Calculated properties

Task: estimate the r2SCAN ΔSCF on HSE06 geometries result for an O atom (bonded to 2 Si at 1.62 to 1.64 Å with an angle of 132°; 3.1 Å from the defect's centre; 2.9 Å into the amorphous SiO2 from the interface) at an O vacancy (charge 0; 0.2 Å into the Si0.5Ge0.5 from the interface) in a stack of SiO₂/Si₀.₅Ge₀.₅(001) system with the in-plane lattice parameter fixed to that of Si (remark: atoms' shifts narrowly missed their lab check; one small model of the interface; the alloy is an ordered stand-in).
Answer: ΔE_B(O 1s) relative to the same atom in the defect-free system 0.03 eV

Q: What does r2SCAN+rVV10 give for substitutional defect Ti_Se in an unsupported InSe sheet one monolayer thick (remark: the same atoms are lower as another defect; such values missed their lab check)?
A: The trap level E_t − E_v (0/-1) is 2.05 eV, the trap depth E_c − E_t (0/-1) is 0.02 eV and the charge-state transition energy E(0/-1) on the absolute vacuum scale is -4.22 eV.